Computed values

Task: estimate the HSE06 result for a K atom occupying a Ca lattice site in monoclinic CaAl2O4 (calcium aluminum oxide) in P2_1/m, monoclinic (1/4 substitution).
Answer: calculated occupied-unoccupied gap 0.000 eV, net spin magnetization integrated over the cell 1 Bohr magnetons and maximum local spin moment 0.138 Bohr magnetons

Q: What does r2SCAN+D3(BJ) give for a freestanding sheet of monoclinic ordered WS1.5Te0.5 in P2/m, monoclinic (1L) (remark: doubtful)?
A: The directionally averaged hole effective mass (harmonic mean) is 2.859 m_e.

Task: estimate the LDA result for a (101)-oriented tetragonal Ta-Pt compound TaPt surface in P4/mmm, tetragonal (4.6 Å slab) (remark: doubtful).
Answer: DOS near E_F (about ±0.2 eV) 1.031 states/eV per atom

Task: estimate the HISS result for a S atom occupying a Se lattice site in tetragonal Cu2CdGeSe4 (1/16 substitution).
Answer: calculated largest energy gap near the Fermi level 1.312 eV and calculated occupied-unoccupied gap 1.312 eV
When undoped Cu2CdGeSe4 (α, stannite type, I-42m) is measured, the band gap is 1.29 eV.

Task: estimate the optB88-vdW result for a neutral Pd antisite on the Sn site in tetragonal Pd5SnGe (palladium tin germanide) in P4/mmm, tetragonal (28-site supercell).
Answer: DOS near E_F (about ±0.4 eV) 0.406 states/eV per atom

Q: What does r2SCAN give for a neutral Co self-interstitial in rhombohedral HfCoNiSi3 (hafnium cobalt nickel silicide) in R3m, rhombohedral (24-site supercell)?
A: The largest displacement of a host atom is 0.242 angstrom.

Task: estimate the PBEsol result for a (001) slab of cubic BaCuSi (barium copper silicide) in P2_13, cubic (9.8 Å slab).
Answer: electron work function 3.02 eV

Task: estimate the HSE06 result for F substituting for O (next to 1 W) in WO3 in P63/mcm (1 in 18).
Answer: calculated largest energy gap near the Fermi level 1.927 eV and calculated occupied-unoccupied gap 0.000 eV
In the lab, undoped WO3 (γ, monoclinic I) shows a band gap of 2.6 eV (298 K).